{"formula": "ordered Sn0.1Ge0.8Si0.1", "sg": "Cm", "xc": "PET-OMat-S (machine-learned potential)", "cell volume per atom [Å³/atom]": 24.6}
{"formula": "calcium bismuth tantalum oxide (Ca2BiTaO6)", "sg": "Pmm2", "xc": "PBEsol", "remark": "doubtful: it includes the strain energy of another functional's geometry", "E_form [eV atom⁻¹]": -2.40}